Computed values

| Compound | Symmetry | System | Functional | Remark | Result |
|---|---|---|---|---|---|
| Ga2 Ru2 Sr1 | No. 139 | - | MS2 | - | density of states within about 0.2 eV of the Fermi energy 0.997 states/eV per atom |
| C1 Hf1 N4 Zr4 | No. 160 | - | MACE-MPA-0 (machine-learned potential) | - | elastic tensor component C44 165.9 GPa; Poisson's ratio (Voigt–Reuss–Hill average) 0.260; longitudinal sound speed in the polycrystalline material 7.441 km/s; isotropic aggregate V_S 4.237 km/s; θ_D from elastic constants 607.8 K |
| La2 O6 Sc1 Y1 | No. 14 | +1.6% biaxial strain in the (001) plane, other dimensions held | DFT (r2SCAN) | - | strain-induced change in total energy 7.867 meV atom⁻¹; mean in-plane stress (negative in compression) 5.684 GPa |
| Na4 O5 U1 | No. 87 | +1.5% uniaxial strain along [001] | DFT (r2SCAN) | - | avg. transverse strain ε_T -0.523 % |
| oxygen (O) | No. 136 | at 8 GPa | DFT-LDA | - | maximum local spin moment 0.481 μ_B |
| ordered Mg₀.₄Cd₀.₆S | No. 119 | - | DFT (r2SCAN) | - | CBM effective mass 0.22 mₑ |
| Ca1 Hf1 Na1 Nb1 O6 | No. 216 | on the lattice of NaSrHfNbO6 | DFT (r2SCAN) | - | calculated energy gap 2.98 eV |
| cubic double perovskite strontium aluminum tantalate | - | +1% biaxial strain in the (110) plane | DFT (r2SCAN) | doubtful | reciprocal of the direction-averaged inverse hole effective mass 1.152 mₑ |
| TaNbSi3C5 | P3m1 | +1% uniaxial strain along [1-100] | DFT (r2SCAN) | - | avg. transverse strain ε_T -0.207 % |
| Al5 Ni2 Pt2 Ru1 | No. 99 | - | TM | - | density of states within about 0.2 eV of the Fermi energy 0.382 states/eV per atom |
| Hg1 Mg2 S4 Zn1 | No. 160 | - | r2SCANh | - | calculated lowest direct band-gap energy E_dir 2.167 eV |
| Te6 Ti1 V1 Zr1 | No. 8 | +0.8% biaxial strain in the (001) plane | hybrid DFT (HSE06) | - | calculated energy gap 0.00 eV |
| ordered Cd₀.₅Zn₀.₅Te | No. 115 | +3% uniaxial strain along [110], other dimensions held | AM05 | - | reciprocal of the direction-averaged inverse hole effective mass 0.157 mₑ |
| Ag1 Al1 Ca2 Te4 | No. 121 | - | MACE-MPA-0 (machine-learned potential) | - | formation energy -0.86 eV per atom |
| C1 Ge2 Ni2 Y2 | No. 12 | - | DFT (r2SCAN) | - | formation energy -0.67 eV per atom |
| Ga1 Hf2 O6 Rb1 | No. 123 | - | DFT (PBEsol) | - | lowest ω_opt(Γ) (< 0 if imaginary) 75.05 cm⁻¹; orientationally averaged electronic relative permittivity ε_r,∞ 4.190; polarization-averaged long-wavelength refractive index 2.047 |